With HSE06, we obtain for the inner-shell 1s electrons of O atoms in Sr₃P₆O₆N₈ in No. 147 an EB measured from E_VBM of 528.66 eV.
Calculations on YSc₃O₆ in No. 206 with r²SCAN yield an rms atomic displacement of yttrium per Cartesian direction at 298 K of 0.065 Å, an rms atomic displacement of scandium per Cartesian direction at 298 K of 0.063 Å and an rms atomic displacement of oxygen per Cartesian direction at 298 K of 0.073 Å.
With r²SCAN, we obtain for Sr6HoSc(BO3)6 in R-3 an rms atomic displacement of strontium per Cartesian direction at 0 K of 0.041 Å, an rms atomic displacement of holmium per Cartesian direction at 0 K of 0.032 Å, an rms atomic displacement of scandium per Cartesian direction at 0 K of 0.040 Å, an rms atomic displacement of boron per Cartesian direction at 0 K of 0.053 Å and an rms atomic displacement of oxygen per Cartesian direction at 0 K of 0.060 Å.
With r²SCAN, we obtain for C-type thulium disilicate a root-mean-square displacement of oxygen atoms along a at 298 K of 0.080 Å, a square root of the b-axis mean-square displacement of O at 298 K of 0.094 Å and an rms displacement of O along c at 298 K of 0.086 Å.